DFT results

monoclinic YIn3S6 [No. 11] by r2SCAN -> donor level depth EC − ED (hydrogenic model) 8.14 meV, effective Bohr radius of a hydrogenic donor 44.1 Å, static dielectric constant for point-charge screening 20.0
hexagonal CsTa4Te8 [No. 187] by r²SCAN+rVV10 -> calculated E_gap 0.00 eV
trigonal CsBaAu2Sb2 [No. 164] by r²SCAN+rVV10 -> G 20 GPa, elastic modulus (E) 51 GPa
trigonal Tl2Ir2O7 [No. 152], neutral missing O atom (VO), O-rich by r2SCAN -> E_form 1.92 eV
GdIn3Ga8F36 [P3] by r2SCAN -> formation energy per atom -2.97 eV/atom
tetragonal Pt2TiO6 [No. 136] by r²SCAN+U -> net magnetization 0.00 μB per atom
Zr5As3O [P63/mcm], (10-12) surface by PBEsol -> surface energy per unit area 1.51 J m⁻²
cubic Cu6SnWSe8 [No. 216] by r²SCAN+rVV10 -> formation energy per atom -0.35 eV/atom
triclinic RhPt5Ge2 [No. 2] by r2SCAN -> theoretical density 16.85 g cm⁻³, energy relative to competing phases 23 meV per atom, E_coh 5.53 eV/atom, density of states at the Fermi level 0.68 per eV per atom
triclinic Na2Co5O10 [No. 1] by r²SCAN+U+rVV10 -> maximum atomic magnetic moment μ_max 1.04 μB, net magnetization 0.00 T, energy gain of the FM state over the most stable alternative spin configuration -18 meV per magnetic atom
monoclinic Co3Rh [No. 12], no spin by r2SCAN -> formation energy per atom 0.47 eV/atom
Th2MoO4(AsO4)2 [C2/c] by r2SCAN -> G 28 GPa, elastic modulus (E) 71 GPa
rhombohedral Y6WO12 [No. 148] by r2SCAN -> G 73 GPa, elastic modulus (E) 190 GPa
rhombohedral CsNaLiSb [No. 166] by r²SCAN+rVV10 -> volume per atom 34.4 Å³/atom
MgTa6O16 [Pm] by r2SCAN -> G 88 GPa, elastic modulus (E) 236 GPa
monoclinic NaLi2NbSi4O12 [No. 5] by HSE06 -> calculated E_gap 6.05 eV
MnCr3O6 [P21] by r²SCAN+U -> bulk modulus 222 GPa
monoclinic AgGa11O12F12 [No. 5] by r2SCAN -> formation energy per atom -2.26 eV/atom
tetragonal TaP [No. 109], (001) surface by r2SCAN -> surface energy per unit area 2.65 J m⁻²
ScAlO3 perovskite [Pnma] by SCAN -> formation energy per atom -3.62 eV/atom
Li4Ta3Mo4Re3N16 [Amm2], (210) surface by PBEsol -> surface energy per unit area 2.29 J m⁻²
Ta3AuC2 [P-3m1], (0001) surface by r2SCAN -> work function φ 5.01 eV
rhombohedral Ge2TeSe [No. 160] by HSE06 -> calculated minimum direct band gap 0.90 eV, calculated Eg (with SOC) 0.63 eV
monoclinic RbNi4Pb4Bi8 [No. 4] by r2SCAN -> volume per atom 33.4 Å³/atom